DFT results

crystal, case, theory, remark, result
"Si(110), with one H on each top Si atom, after adsorbing 9.6 H per nm²", "reaction 1/2 H2(g) → H(surface), 1.25 nm² cell", RPBE//r²SCAN+rVV10, "r2SCAN+rVV10 missed its lab check on metals; a rebuilt layer, which a real surface needn't reach", average reaction energy from zero to this coverage 0.07 eV; mean energy of reaction for raising the coverage from 6.4 per nm² to this value 0.05 eV
"germanium (100) surface, initially bare with p(2×2) buckled dimers, with 7.8 × 10¹⁴ I atoms/cm² adsorbed", "reaction 1/2 I2(g) → I(surface), surface unit cell of 1.28 nm²", r²SCAN+rVV10, "this method missed its lab check on metals; a rebuilt layer, which a real surface needn't reach", average reaction energy from zero to this coverage -1.29 eV; mean energy of reaction for raising the coverage from 6.2 per nm² to this value -0.04 eV
previously adsorbate-free (10-10) face of GaN loaded with 9.1 HBr per square nanometer, "reaction HBr(g) → HBr(surface, split or whole), surface unit cell of 0.99 nm²", rev-vdW-DF2//r²SCAN+rVV10, "not checked against measurements; a rebuilt layer, which a real surface needn't reach", average reaction energy from zero to this coverage -2.07 eV; mean energy of reaction for raising the coverage from 6.1 per nm² to this value -0.76 eV
"bare Rh(100) following chlorine adsorption, 13.9 × 10¹⁴ cm⁻² Cl added", "reaction 1/2 Cl2(g) → Cl(surface), surface unit cell of 1.15 nm²", r²SCAN+rVV10, "this method missed its lab check; a rebuilt layer, which a real surface needn't reach; its electronic state is in doubt; r2SCAN+rVV10's magnetism here may be an artefact", average reaction energy from zero to this coverage -1.68 eV; mean energy of reaction for raising the coverage from 10.5 per nm² to this value -0.62 eV
"α-quartz SiO2(10-10) with 7.6 vicinal silanols per nm², after replacing 0.8 OH per nm² by F", "reaction OH(surface) + HF(g) → F(surface) + H2O(g), 1.31 nm² cell", r²SCAN+rVV10, not checked against measurements, average reaction energy from zero to this coverage -0.18 eV
"bare Ir(100) following oxygen adsorption, 0.9 × 10¹⁴ cm⁻² O added", "reaction 1/2 O2(g) → O(surface), surface unit cell of 1.18 nm²", RPBE//r²SCAN+rVV10, r2SCAN+rVV10 missed its lab check, average reaction energy from zero to this coverage -1.64 eV
"initially bare 4H-SiC(11-20), after adsorbing 14.9 F per nm²", "reaction F(g) → F(surface), 1.07 nm² cell", RPBE//r²SCAN+rVV10, "r2SCAN+rVV10 missed its lab check on metals; a rebuilt layer, which a real surface needn't reach", average reaction energy from zero to this coverage -4.86 eV
"bare Ag(111) following hydrogen adsorption, 13.9 × 10¹⁴ cm⁻² H added", "reaction 1/2 H2(g) → H(surface), surface unit cell of 0.86 nm²", r²SCAN+rVV10, this method missed its lab check, average reaction energy from zero to this coverage 0.18 eV; mean energy of reaction for raising the coverage from 10.4 per nm² to this value 0.41 eV